First-principles data

zirconium(III) nitride (ZrN) [Fm3̄m], S trapped at a vacancy of Zr, sulfur absorbed from gaseous S₂ at a site bordered by 1 N, counting the cost of creating the vacancy by moving one Zr to its elemental phase; PBEsol on rescaled r2SCAN geometries (remark: not checked against measurements); solution energy without ZPE correction 5.44 eV; energy of solution corrected for zero-point vibrations using r2SCAN frequencies 5.48 eV
6-atom rhenium cluster on the (111) surface of iridium, lowest in energy among the heaped or upright isomers; r2SCAN+rVV10; minimum Re–Re distance within the cluster 2.35 Å; d_min(Ir_surf) 2.53 Å; cluster net charge from Bader analysis 1.66 e; net Hirshfeld spin moment of the cluster 1.4 μ_B; metal–support adhesion energy of the whole cluster, with the free cluster held in its adsorbed shape (positive if bound) 19.54 eV
oxidative reaction of H₂O₂ with the Si–H bond of the silicon model cluster Si(SiH₃)₃–H in aqueous medium, +3 explicit H₂O, c(etchant) = 1 mol/L, stepwise oxidation, alternative to the most favorable path found; ωB97M-V/C-PCM//B3LYP-D4 (remark: this method missed its lab check); Gibbs free energy barrier at 25 °C (largest rise from the reactants or any preceding minimum) 154.8 kJ/mol
reaction Cu(P(CH3)3)(Cp)* → Cu(P(CH3)3)* + (Cp)* on Al-terminated θ-CuAl2(001) precovered with 21.9 Cu per nm², supercell area of 1.83 nm²; harmonic transition-state theory on rev-vdW-DF2 (remark: this method missed its lab check on clean surfaces' barriers; the layer has a lower arrangement that the search missed; the saddle has no imaginary mode on a rigid slab; the layer is metastable; may be too fast, as any rise to the separated fragments isn't counted); log10 of the reactive sticking coefficient at 300 °C 0.0
the transition state for diffusion of C into the W(100) surface, 1.2 C atoms/nm², between its most stable site up to 2.15 Å deep and that 2.15 to 4.3 Å deep; rev-vdW-DF2; vibrational wavenumber of C in the frozen host (lower of two modes normal to the path) 692 cm^-1; upper transverse-mode frequency of carbon in the rigid-lattice approximation 749 cm^-1
clean Si(111)-2×2 with adatoms, band of the bend of SiH bonded to two Cl and Si (the lower in wavenumber of 2 such; one mode per cell) at the reacting site after the step SiH2Cl2(g) → SiHCl2* + H* (at an adatom and the nearest rest atom (bare Si and bare Si)), 1.5 nm² cell; PBEsol (remark: not checked against measurements; the product may have lower forms; rough, from few k-points); infrared intensity per cell, sum of the two in-plane polarizations 0.9 km/mol
rhombohedral barium metatitanate [R3m], point defect Si_Ti; r2SCAN; Bader charge of the Si atom in charge state 0 3.27 e
vanadium(III) nitride (VN) [P6̄m2], Mo diffusing by the vacancy mechanism, substituting for V, as a complex with a vacant V site; r2SCAN; Bader charge on Mo at the saddle point 1.44 e; magnetic moment of Mo at the transition state 0.2 μ_B; defect relaxation volume in the saddle-point configuration 4.8 Å³; minimum Mo-N distance at the transition state 1.88 Å
GeS₂ (amorphous), reaction Ge-S + H2S → Ge-SH + H-S of one molecule with one Ge-S bond, one site chosen for a low-lying TS, d(Ge–S) = 2.14 Å, ∠Ge–S–Ge = 100°, 3 S on the attacked Ge, 2 Ge on the leaving S; PBE0-D3(BJ) on r2SCAN+rVV10 geometries (remark: a learned potential made the glass; the attacked bond doesn't fully break); theoretical electronic gap of the cell at k = 0 in the transition state (TS) 3.12 eV; theoretical band gap Eg of the simulation cell (Γ point, product) 2.96 eV
Si0.5Ge0.5(100), with OH on each dimer's Si and H on its Ge, on alternate sides of the row, N atom (in C8H26N4Sn; bonded to H, 2 C and Sn; donating an H bond to O; N-C 1.46 Å, N-Sn 2.30 Å) of reacted Sn(NMe2)4 (turned into C8H26N4Sn (with H2 from the slab, on Ge)), coverage 0.82 per nm²; r2SCAN ΔSCF on r2SCAN+rVV10 geometries (remark: its lab check passed, but had no case like this; one random arrangement of the alloy; other products may be lower); BE(N 1s) relative to E_vac of the surface prior to adsorption (single-line experimental calibration) 403.84 eV
rock salt Al0.67Sc0.33N with Si on 8.33% of the cation sites and C on 8.33% of the anion sites, stress-free, one quasi-random Al28Sc16Si4C4N44 cell; r2SCAN (remark: the same calculation in r2SCAN+rVV10 missed its lab check); ΔE relative to wurtzite 240.9 meV per formula unit
tetragonal BaTiO₃ with Mg replacing Ti at the 180° domain wall on (100), epitaxially strained to SrTiO₃ (a and b fixed), charge state q = -2, defect at fractional coordinates (0.5, 0.5, 0.5) of the non-polar parent cell, one defect per 65 Å² of wall; r2SCAN on r2SCAN+rVV10 geometries (remark: not checked against measurements; the defect partly reverses its neighbours; uncorrected for its images' field, which can attract the wall); defect–domain-wall binding energy (positive = attractive) 0.033 eV; absolute energy difference between the two domains 0.000 eV
baddeleyite (zirconium(IV) oxide), point defect Pt_Zr, total magnetic moment 1 μB for q = -3 and 0 μB for q = -4, metastable configuration at q = -3; r2SCAN (remark: it has rearranged away from the named sites; one charge is never the lowest (negative U); such values missed their lab check); relaxation energy in charge state -3, from the equilibrium geometry of charge state -4 1.12 eV; mean number of phonons emitted (Huang–Rhys factor) on relaxing in charge state -3 from the charge -4 geometry 42; 1D effective phonon energy ħΩ, charge -3, -3/-4 CCD 22 meV; relaxation energy in charge state -4, from the equilibrium geometry of charge state -3 1.35 eV; mean number of phonons emitted (Huang–Rhys factor) on relaxing in charge state -4 from the charge -3 geometry 61; 1D effective phonon energy ħΩ, charge -4, -3/-4 CCD 19 meV
amorphous Ga-Zn-O with Ga:Zn = 2:1, O atom (bonded to 3 Ga; 2.64 Å from the defect) at an O vacancy holding one H (charge +1; as H on metal; the missing O was bonded to 2 Ga and 1 Zn; nearest metals Ga at 1.6 Å, Zn at 2.4 Å, Ga at 2.4 Å, Ga at 3.1 Å and Ga at 3.1 Å); r2SCAN (remark: not checked against measurements; a learned potential made the glass; without the cell's charged background, about 0.2 eV higher per unit of positive charge; with the core hole its sign may differ); O 1s BE shift (initial state only) vs. mean O BE of the defect-free film 0.45 eV; initial-state O 1s core-level binding energy shift relative to the same atom in the defect-free structure 0.09 eV
a free-standing (0001) film of 6 cation layers cut from wurtzite (P63mc) GaN, 2×2 cell, with 4 × (OH⁻ added on the positive face and H⁺ added on the negative face) per 35 Å² cell; r2SCAN+rVV10 (remark: not checked against measurements; the relaxation didn't fully converge); average M–NH distance for NH bridging 3 metal centers on the P− side 1.95 Å; mean Bader charge on NH bonded to 3 cations at the negative polar face -1.16 e
gaseous SnMe3Et, name: ethyltrimethyltin; binary-encounter-Bethe (BEB) theory on G0W0 levels//ωB97X-D3(BJ) (remark: not checked against measurements); total electron ionization cross section at 70 eV 20.5 Å²; total electron ionization cross section at 100 eV 19.5 Å²; total electron ionization cross section at 200 eV 14.9 Å²; total electron ionization cross section at 500 eV 8.52 Å²; total electron ionization cross section at 1000 eV 5.10 Å²
hafnium(IV) carbide (HfC) [Fm3̄m], Sc diffusing by the vacancy mechanism, on the Hf sublattice, in a pair with one Hf vacancy; r2SCAN (remark: not checked against measurements; a lower path may be missing; activation energies built on it missed their lab check); activation energy for migration in three dimensions 5.59 eV; highest transition-state energy among the impurity hops, referenced to the ground-state impurity–vacancy complex 5.54 eV
tetragonal P42/nmc HfO₂ with N occupying 3.12% of anion sites and compensating V_O on 1.56% of O sites, epitaxially matched to polar-phase (111) at +2% in-plane biaxial strain, oriented to minimize its own energy, Hf₃₂O₆₁N₂ cell; r2SCAN (remark: the same calculation in r2SCAN+rVV10 missed its lab check; the tetragonal cell is distorted, and is tetragonal only on average); energy difference from the polar Pca2_1 film, E − E_film(Pca2_1) 24.4 meV per formula unit
gold dialuminide (AuAl₂) [Fm3̄m], point defect Hf_Au; optB86b-vdW on r2SCAN geometries (remark: not checked against measurements); defect formation energy of dissolved Hf, chemical potentials fixed by bulk Hf and bulk Au 3.62 eV
a-InGaZnO (In:Ga:Zn = 2:1:3), O atom (bonded to 2 In and 1 Ga; 3.17 Å from the defect) at an O vacancy holding one H (charge -1; as H on metal; the missing O was bonded to 2 In, 1 Ga and 1 Zn; nearest metals In at 1.8 Å, In at 2.2 Å, Ga at 2.4 Å, Zn at 2.8 Å and Zn at 3.4 Å); HSE06 on r2SCAN geometries (remark: such values missed their lab check; a learned potential made the glass; it may ionize in a larger cell; metals trap two of the electrons, and in HSE06 such forms are almost never as stable as charge +1; includes a lasting rearrangement of the glass); ¹⁷O NMR quadrupolar coupling parameter C_Q 5.31 MHz
cubic Y2O3 [Ia-3], Bi on Y's site, in its lowest form at each charge; DD-r2SCAN (remark: not checked against measurements); lowest principal elastic dipole moment at charge -2 and EF = Ev (positive sign: defect expands the lattice) 14.2 eV; intermediate principal value of the elastic dipole tensor (positive = expansive) for charge state -2, Fermi level at the VBM 16.2 eV; largest principal elastic dipole component, q = -2, Fermi level referenced to and set at the VBM (positive sign for lattice dilation) 17.5 eV
a-InGaZnO (In:Ga:Zn = 5:1:6), Zn atom (with a share of the trapped electrons; neighbours O at 1.94, 1.95 and 2.03 Å; nearest metal In at 2.50 Å; 3.86 Å from the defect) at an O vacancy holding one H (charge -1; as H on metal; the missing O was bonded to 3 In and 1 Zn; nearest metals Zn at 1.7 Å, In at 1.9 Å, In at 2.7 Å, Zn at 3.1 Å and In at 3.2 Å); r2SCAN (remark: a learned potential made the glass; metals trap two of the electrons, and in HSE06 such forms are almost never as stable as charge +1); increase in s-electron count within the atomic sphere relative to the same atom without the defect 0.07
ZB gallium monoarsenide, point defect Rh_Ga, total magnetic moment 1 μB for q = +1 and 2 μB for q = 0; HISS (remark: the spin is unsure; such values missed their lab check); Eem^vert (e⁻ capture, initial q = +1) 1.19 eV; vertical optical ionization energy, electron to the conduction band, initial charge state 0 1.52 eV; vertical emission energy for radiative hole capture at charge state 0 0.20 eV; vertical valence-band-to-defect transition energy, initial charge +1 0.53 eV
m-phase ZrO₂ (P21/c) containing calcium at 3.12% and tungsten at 3.12% of all cations, cell and ions relaxed to zero stress, single Zr₃₀CaWO₆₄ SQS cell; r2SCAN+rVV10; effective coordination of Ca atoms 6.8; average bond length lav of Ca 2.291 Å; effective coordination of Zr atoms 6.7; average bond length lav of Zr 2.140 Å; effective coordination of W atoms 6.3; average bond length lav of W 1.973 Å